Compound; Symmetry; System; Theory; Remark; Result; measured
SnCuO2; Cm; sheet, 2 layers; PBE+rVV10L; -; DOS at EF 0.276 states/eV per atom; -
NiPtSi; No. 216; -; SevenNet-l3i5 (machine-learned potential); without LO-TO splitting; ω_max(Γ) 270 1/cm; -
monoclinic GaInO₃; -; (100) facet, 12.9 Å thick; GGA-PBE; -; ionization potential 6.67 eV; -
Se₄SnV; No. 10; two-dimensional (2D) nanosheet, 2 layers thick; GGA-PBE; -; "DOS near EF (about ±0.2 eV) 0.478 states/eV per atom; degree of spin polarisation around EF 61.60 %"; -
ordered Ta₀.₅Nb₀.₅C; No. 164; (10-10) facet, 16.2 Å thick; GGA-PBEsol; doubtful; DOS near EF (about ±0.2 eV) 0.446 states/eV per atom; -
L11 CuNi; No. 166; neutral v_Cu center, simulation box of 32 atoms; r2SCAN meta-GGA; -; DOS near EF (about ±0.4 eV) 1.170 states/eV per atom; -
LaYO3; P3m1; under -1.2% of biaxial strain in the (0001) plane; HSE06 hybrid DFT; -; "calculated largest energy gap near the Fermi level 5.634 eV; calculated HOMO-LUMO energy gap ΔEHL 5.634 eV"; -
As₃GaIn₂; No. 119; -; LAK; -; calculated energy band gap 0.89 eV; -
zinc(II) oxide (ZnO); No. 216; (110) facet, 9.8 Å thick; PBE0@PBE; -; ionization potential 7.89 eV; ZnO (P63mc): ionisation energy = 7.92 eV
PbZnO2; P4mm; sheet, 4 layers; r²SCAN+rVV10; doubtful; ionization potential 4.31 eV; -
In2GaPAs2; P3m1; neutral As interstitial, 24-atom cell; DFT-LDA; -; calculated HOMO-LUMO energy gap ΔEHL 0.000 eV; -
MoS₄V; No. 59; two-dimensional (2D) nanosheet, 1 layer thick; PBE+D3(BJ); -; formation energy from the elements -0.88 eV/atom; -